First-principles data

With rev-vdW-DF2//r2SCAN+rVV10, we obtain for the reaction PhCOOH → C7H5O2* + H* (by O-H scission, opening one of the surface's Si-O bonds; PhCOOH = benzoic acid) on amorphous SiO2 with a methylated surface, used as a model of SiOCH, having 2.8 Si-CH3 and 1.4 OH per square nanometer (1.45 nm² supercell) (remark: not checked against measurements; one patch of a glass that a learned potential made; the slab may have a lower form) a final-state energy with products adsorbed, relative to reactants at infinite separation of 0.04 eV.
With HSE06 on r2SCAN geometries, we obtain for a Ga atom (bonded to 4 O; 2.47 Å from the defect) at interstitial H (charge -1; as a hydroxyl; nearest metals Zn at 2.4 Å, Ga at 2.5 Å, Zn at 2.5 Å, Zn at 2.5 Å and Ga at 3.0 Å) in a-GaZnO (Ga:Zn = 1:2) (remark: such values missed their lab check; a learned potential made the glass; metals trap two of the electrons, and in HSE06 such forms are almost never as stable as charge +1; the sign means little, as η is near 1) a ⁷¹Ga NMR quadrupolar coupling parameter C_Q of -20.1 MHz.
Calculations on the reaction H* + H* → H2(g) (recombinative desorption) at neighbouring atoms of two dimers in one row (Ge-H and Ge-H) on otherwise clean germanium(001)-2×1 with one phosphorus atom bonded to the first atom as its dimer partner (2.56 nm² surface cell) with HSE06-D3(BJ)//r2SCAN+rVV10 (remark: not checked against measurements) yield a surface reaction energy excluding product desorption of 1.37 eV.
With HSE06 (partly with r2SCAN force constants) + T-matrix and Boltzmann transport, we obtain for P incorporated on the Sn sublattice (P_Sn) in rutile SnO2 (space group P42/mnm, #136) (+1 charge state, excluding phonon scattering by free carriers, isotropic average) (remark: the same calculation in r2SCAN missed its lab check on dopants that give free carriers; the defect's scattering is probably a little low) a κ_L at 300 K with 1 × 10¹⁷ defects/cm³ of 47.7 W/m·K, a κ_L at 300 K with 1 × 10¹⁸ defects/cm³ of 47.5 W/m·K, a lattice heat conductivity for 1 × 10¹⁹ defects per cubic centimeter at 300 K of 46.0 W/m·K, a κ_L at 300 K with 1 × 10²⁰ defects/cm³ of 36.3 W/m·K and a 300 K lattice thermal conductivity at a defect density of 1E21 cm-3 of 18.0 W/m·K.
Calculations on a Zn atom (bonded to 4 O; 3.54 Å from the defect) at an O vacancy (charge 0; the missing O was bonded to 1 In, 1 Ga and 2 Zn; nearest metals Ga at 1.5 Å, Zn at 1.5 Å, Zn at 2.3 Å, In at 2.7 Å and Ga at 3.4 Å) in amorphous indium gallium zinc oxide with an atomic ratio of In:Ga:Zn = 1:3:2 with HSE06 on r2SCAN geometries (remark: such values missed their lab check; a learned potential made the glass) yield a QCC C_Q for Zn-67 of 18.8 MHz.
With DLPNO-CCSD(T)/CBS//B3LYP-D4 plus ωB97M-V/SMD solvation, we obtain for the Si-Si bond-breaking attack of OH⁻(aq) on the SiH2(OH)-SiH(SiH3)2 cluster model of silicon (3 additional explicit water molecules, 1 M etchant, direct pathway without adduct formation) (remark: this method missed its lab check) a free energy of the pre-reaction complex with respect to the isolated reactants at 25 °C of -18.4 kJ mol⁻¹, a free energy of the first transition state (Si–O bond formation, Si–Si bond breaking and hydrogen transfer) with respect to the isolated reactants at 25 °C of 65.3 kJ mol⁻¹, a Gibbs free energy of the intermediate (bond cleaved, new group on the central atom) relative to the separated reactants at 25 °C of -27.7 kJ mol⁻¹, a free energy of the hydrogen-transfer transition state TS2 with respect to the isolated reactants at 25 °C of -13.8 kJ mol⁻¹ and a G_rel of the product complex (25 °C, reference: infinitely separated reactants) of -93.1 kJ mol⁻¹.
With optB88-vdW//rev-vdW-DF2, we obtain for the reaction CHCNH* → CNH* + CH* on Rh(111) (remark: the same calculation in rev-vdW-DF2 missed its lab check) an E_TS − E_IS, with the adsorbed reactant as initial state of 0.81 eV.
Calculations on adsorbed SiH3 on bare Cu(111) (molecularly adsorbed at 1.14 per nm²) with rev-vdW-DF2 (remark: the same calculation in r2SCAN+rVV10 missed its lab check) yield an adsorption energy, defined as E(adsorbate/surface) − E(surface) − E(free adsorbate) of -2.22 eV.
With rev-vdW-DF2 with HSE06 band edges, we obtain for an interstitial H atom (H_i) in tetragonal BaTiO3 (space group P4mm, #99) (atoms exchanged with reservoirs of the pure elements) (remark: the perfect host is probably unstable at 0 K; a lower state may be missing; not checked against measurements) a formation energy (E_F = E_g/2) of -0.32 eV and a defect charge state q (E_F at midgap) of 1 e.
Calculations on the solution-phase reaction HCl + Ga(OH)2(PH2)(H2O) → PH3 + GaCl(OH)2(H2O) (solvent: water) (1 M undissociated species in pure water, implicit solvent only) with DLPNO-CCSD(T)/CBS//B3LYP-D4 plus ωB97M-V/SMD solvation (remark: checked against only a few measurements) yield a ΔG_rxn at 25 °C of -80.8 kJ mol⁻¹.
Calculations on Cl(ads) on CoAl(110), Al/Co-terminated with detailed balance with unit sticking on optB88-vdW//rev-vdW-DF2 (remark: the same calculation in rev-vdW-DF2 missed its lab check on binding energies) yield a log10(k_d/s⁻¹) for desorption at 200 °C of -25.0, a log10(k_d/s⁻¹) for desorption at 300 °C of -18.1 and a log10(k_d/s⁻¹) for desorption at 400 °C of -13.3.
Calculations on adsorbed CO on Al-terminated RuAl(100) carrying 5.6 pre-adsorbed C per nm² (surface cell area 1.07 nm²) with optB88-vdW//rev-vdW-DF2 (remark: the same calculation in rev-vdW-DF2 missed its lab check on clean surfaces; the surface itself rearranges) yield an energy of adsorption (negative = exothermic) of -1.08 eV and a ΔΔE_ads vs. clean surface (positive = weaker binding) of -0.21 eV.
With HSE06 on r2SCAN geometries, we obtain for an O atom (bonded to 2 In and 1 Ga; to 2 In, 1 Ga and 1 Zn without the defect; 3.88 Å from the defect) at interstitial H (charge -1; as a hydroxyl; nearest metals Zn at 2.4 Å, In at 2.6 Å, In at 2.6 Å, Zn at 2.8 Å and In at 3.2 Å) in amorphous InGaZnO4 (remark: such values missed their lab check; a learned potential made the glass; it may ionize in a larger cell; metals trap two of the electrons, and in HSE06 such forms are almost never as stable as charge +1; includes a lasting rearrangement of the glass) a ¹⁷O quadrupole coupling C_Q (eQV_zz/h) of 5.21 MHz.
With rev-vdW-DF2, we obtain for the reaction SiHCl2* → SiCl2* + H* on Si-terminated TiSi(210) (axes b < c < a) a length of the breaking Si-H bond in the transition state of 2.01 Å, an absolute value of the transition-state imaginary frequency, frozen slab of 665 cm⁻¹, a total net Bader charge of the adsorbed species in the TS geometry of -0.73 e and a ΔZPE‡ (forward) of -0.08 eV.
With r2SCAN+rVV10, we obtain for Sb_Sn in free-standing monolayer 1T-SnSe2 (remark: such values missed their lab check) an ε(+1/0) − E_v of 0.39 eV, an E_c − ε(+1/0) of 0.71 eV, a (+1/0) charge transition level relative to the vacuum level of -5.94 eV, an ε(0/−1) − E_v of 0.97 eV, an E_c − ε(0/−1) of 0.13 eV and a (0/-1) charge transition level relative to the vacuum level of -5.37 eV.
With PBE0-D3(BJ), we obtain for gaseous TeMe(nPr) a closest Te-C separation between the central atom and its ligands of 2.136 Å, a maximum centre–ligand Te–C bond distance of 2.151 Å, an intrinsic atomic orbital charge on the central Te of 0.27 e and a Bader charge of the central Te atom of 0.41 e.